- amorphous SiO2 film surface with an areal OH density of 4.1/nm², reaction [C2H3O2]* + MoOCl4 → Cl* + [C2H3O2]MoOCl3 at a full inhibitor layer of acetic acid (bound by AcOH + OH* → C2H3O2* + H2O; 3.4 per nm²), slab cell with a surface area of 1.45 nm²: optB88-vdW//r2SCAN+rVV10 (remark: not checked against measurements; an unconfirmed saddle; one patch of a glass that a learned potential made; the slab has a lower form) TS energy relative to separated reactants 0.57 eV, transition-state energy relative to the adsorbed state 1.68 eV
- bare W(110), reaction MoOCl4 → MoOCl3* + Cl* at a full inhibitor layer of trimethoxy(propyl)silane (bound by Si(nPr)(OMe)3 → SiC5H13O2* + CH2O* + ½ H2; 2.0 per nm²), 1.48 nm² cell: rev-vdW-DF2//r2SCAN+rVV10 (remark: not checked against measurements; the inhibitors move aside, over an unknown barrier) TS energy relative to separated reactants -1.97 eV
- non-crystalline Si3N4 with 4.3 surface NH2 and 4.3 surface NH per square nanometer, reaction N-H* + TaCl5 → N-TaCl4* + HCl, slab cell with a surface area of 1.16 nm²: ωB97M-V//r2SCAN+rVV10 (remark: r2SCAN+rVV10 missed its lab check on barriers; its edge-sharing tetrahedra may be unusually reactive; one patch of a glass that a learned potential made; the slab has a lower form) TS energy relative to separated reactants -1.01 eV
- clean Ru(0001) surface, reaction HfCl4 → HfCl3* + Cl* at a full inhibitor layer of diethyl disulfide (bound by Et2S2 → 2 C2H5S*; 2.5 per nm²), less one molecule per cell,, slab cell with a surface area of 1.57 nm²: rev-vdW-DF2//r2SCAN+rVV10 (remark: not checked against measurements; from a constrained structure, not a true saddle; the inhibitors move aside, over an unknown barrier) TS energy relative to separated reactants -2.39 eV, transition-state energy relative to the adsorbed state 0.25 eV, TS energy on the inhibited surface relative to that on the uninhibited surface, each at its best site -0.07 eV
- amorphous HfO2 film surface with an areal OH density of 6.7/nm², reaction O-H* + Hf(OtBu)4 → O-Hf(OtBu)3* + tBuOH (Hf(OtBu)4 = tetrakis(tert-butoxo)hafnium) at a full inhibitor layer of acetylacetone (enol) (bound by Hacac + OH* → C5H7O2* + H2O; 3.3 per nm²), slab cell with a surface area of 1.19 nm²: rev-vdW-DF2//r2SCAN+rVV10 (remark: not checked against measurements; from a constrained structure, not a true saddle; one patch of a glass that a learned potential made) TS energy relative to separated reactants 3.58 eV, TS energy on the inhibited surface relative to that on the uninhibited surface, each at its best site 5.09 eV
- amorphous Al2O3 film surface with an areal OH density of 7.2/nm², reaction Mo(cht)(CO)3 → Mo(cht)(CO)2* + CO (Mo(cht)(CO)3 = tricarbonyl(cycloheptatriene)molybdenum) at a full inhibitor layer of ethanol (bound by EtOH + OH* → C2H5O* + H2O; 5.4 per nm²), slab cell with a surface area of 1.11 nm²: optB88-vdW//r2SCAN+rVV10 (remark: not checked against measurements; from a constrained structure, not a true saddle; one patch of a glass that a learned potential made; the slab has a lower form) TS energy relative to separated reactants 4.56 eV, transition-state energy relative to the adsorbed state 5.42 eV, TS energy on the inhibited surface relative to that on the uninhibited surface, each at its best site 4.41 eV